According to r²SCAN+rVV10, NaCl-type NdSb has a bare intraband plasma frequency ħω_p of 2.28 eV, a lowest plasmon frequency of 9.72 eV, a solar absorptance at zero transmittance of 60 %, a visible light transmission (VLT) through a 10 nm film of 37 % and an average interband dielectric loss factor ε″ over the 800–2500 nm band of 12.